First-principles data

Crystal  Symmetry  Case  Theory  Remark  Result
YBO2Se  Cmc21  Cr on Y's site  r2SCAN with HSE06 band edges  further charges may be stable  (0/−) charge transition level above the VBM 1.72 eV; (0/−) charge transition level below the CBM 1.56 eV; (−/2−) charge transition level above the VBM 3.21 eV; (−/2−) charge transition level below the CBM 0.07 eV
tetragonal Cd$_{2}$MgTe$_{4}$Zn  I-4  V$_\text{Te}$  hybrid DFT (HSE06)  -  (2+/0) charge transition level above the VBM 1.03 eV; (2+/0) charge transition level below the CBM 1.11 eV; (0/2−) charge transition level above the VBM 2.06 eV; (0/2−) charge transition level below the CBM 0.08 eV